Calculated properties

Compound; Space group; Method; Formation energy from the elements [eV per atom]
Bi7Hf4Sb; I-42m; r2SCAN+SOC; -0.08